With RPBE//rev-vdW-DF2, we obtain for the reaction Ta((CH3)3CN)(HN(CH3)2)(N(CH3)2)2(NH)* → Ta((CH3)3CN)(N(CH3)2)2(NH)* + HN(CH3)2* on N-terminated ε-TaN(10-11) (remark: this method puts whole depositions too far uphill) a surface reaction energy ΔE, each adsorbate in its own cell of -2.09 eV. Calculations on the reaction O-SiMe(NMe2)2* + H2O → O-SiMe(NMe2)(OH)* + HNMe2 (co-reactant's ligand exchange; following O-H* + SiMe(NMe2)3 → O-SiMe(NMe2)2* + HNMe2; the grafted Si is bonded to one O of the surface) on hydroxylated α-cristobalite SiO2(101) (single silanols, 4.9 OH/nm²) (simulation cell of area 1.63 nm²) with HSE06-D3(BJ)//r2SCAN+rVV10 with a ωB97M-V cluster correction (remark: not checked against measurements; the by-product is still bonded) yield an energy of the adsorbed products relative to the separated reactants, prior to desorption of 0.17 eV.